Computed values

clean monoclinic HfO2(-111) slab, surface Hf atom (bonded to 6 O, and to O of the adsorbate; 1.3 Å below the adsorbate-free surface's top heavy atom) beside intact adsorbed H2O2, at a coverage of 0.76/nm² by PBEsol ΔSCF on r2SCAN+rVV10 geometries (remark: its lab check passed, but had no case like this; its calibration, in a metal, may not carry over; at best metastable, as a reacted form is lower; less sure for a transition metal in a compound) → core-level Hf 4f7/2 binding energy (from the vacuum level of the adsorbate-free surface, calibrated to one measured line) 21.24 eV